First-principles data

Calculations on Pt on Co's site near Co on Si's site in CoSi2 (space group Fm-3m) with RPBE (remark: not checked against measurements) yield a formation energy relative to that of Pt on Si's site of 0.17 eV.